compound; case; theory; remark; result
clean Ir(111) surface; "surface Ir atom (bonded to 9 Ir, and to Mo of the adsorbate; 0.1 Å above the adsorbate-free surface's top heavy atom) beside the adsorbed product of the step MoCl5 → MoCl4* + Cl*, 0.98 nm⁻² coverage"; PBEsol ΔSCF on r2SCAN+rVV10 geometries; "its lab check passed, but had no case like this; the product may have lower forms"; "Ir 4f7/2 BE (vs. EF, one-point calibration to experiment) 60.85 eV; XPS chemical shift of Ir 4f7/2 from the substrate component 0.04 eV"
hydroxylated wurtzite ZnO(0001) with a bridging OH density of 5.6 × 10¹⁴ cm⁻²; "surface Zn atom (bonded to 4 O; 1.3 Å below the adsorbate-free surface's top heavy atom) beside the adsorbed product of the step O-Sn(OMe)3* + H2O → O-Sn(OH)(OMe)2* + MeOH (earlier: Sn(OMe)4 monomer binds at O-H and loses OMe as MeOH), 0.92 nm⁻² coverage"; PBEsol ΔSCF on r2SCAN+rVV10 geometries; "its lab check passed, but had no case like this; the slab has an unscreened polarization field; the slab's own field lowers the top's lines by roughly 0.2 eV against the substrate's; the product may have lower forms"; XPS chemical shift of Zn 2p3/2 from the substrate component 0.58 eV
the reaction Mo(N(CH3)2)4* → Mo(N(CH3)2)3* + N(CH3)2* on Mo/Si-terminated tetragonal MoSi2(110); -; r2SCAN+rVV10//rev-vdW-DF2; the same calculation in rev-vdW-DF2 missed its lab check; "intrinsic activation energy of the surface step, from the adsorbed reactant 1.18 eV; ETS relative to the gas-phase reactant -3.17 eV"
AlN(0001) with a 3:4 ratio of adsorbed F to top-layer Al; "surface Al atom (bonded to 3 N, and to F of the adsorbate; 1.7 Å below the adsorbate-free surface's top heavy atom) beside reacted CF2 (split into C (on Al and N) and 2 × F (on Al)), 1.00 nm⁻² coverage"; r2SCAN ΔSCF on r2SCAN+rVV10 geometries; "its lab check passed, but had no case like this; the slab has an unscreened polarization field; the slab's own field lowers the top's lines by roughly 0.55 eV against the substrate's; its calibration, in a metal, may not carry over; other products may be lower"; Al 2p3/2 binding energy (referenced to the vacuum level of the adsorbate-free surface, calibrated to one measured line) 79.98 eV
gallium zinc oxide (amorphous, 5 Ga per 1 Zn); "Ga atom (bonded to 4 O; 2.93 Å from the defect) at an O vacancy (charge 0; the missing O was bonded to 3 Ga; nearest metals Ga at 1.5 Å, Ga at 1.7 Å, Ga at 2.9 Å, Ga at 3.0 Å and Zn at 3.5 Å)"; HSE06 on r2SCAN geometries; "such values missed their lab check; a learned potential made the glass"; NQCC C_Q for Ga-71 9.3 MHz
GaP (F-43m) with Te on 6.25% of the P sites (1.5×10²¹ cm⁻³); periodic array of neutral dopants, at the undoped r2SCAN lattice; r2SCAN; not checked against measurements; difference in Fermi level depth in the conduction band (with SOC minus without, undoped host, rigid bands, equal electron count) 0.000 eV
amorphous In-Ga-Zn-O (In:Ga:Zn = 3:1:1); O atom (neighbours In at 2.05 Å (which has 6 O), In at 2.12 Å (6 O), In at 2.15 Å (6 O), In at 2.53 Å (6 O)), pristine, quenched model 7, 1 eV broadening, energies calibrated against the measured ZnO peak; r2SCAN with half a core hole; "not checked against measurements; a learned potential made the glass"; "absolute height of the 1st of 2 peaks in the oxygen K-edge absorption spectrum 1.19 Mb; cross section at the 2nd of 2 maxima in the O K-edge NEXAFS 1.02 Mb"
SiO₂ on strained Si₀.₇₅Ge₀.₂₅(001), lattice-matched in-plane to Si; Si dangling bond (backed by two Si and one Ge, a model of the Pb1 centre) near the interface, 1.0 Å into the Si0.75Ge0.25 from interface 1, total charge -1, reaction: Si-H → bare Si + H in a nearby bond; HSE06; "one path at one site in one model; the products have a lower arrangement; this method missed its lab check"; energy of the final state relative to the neutral passivated site alone and an electron at the conduction edge of Si0.75Ge0.25 2.55 eV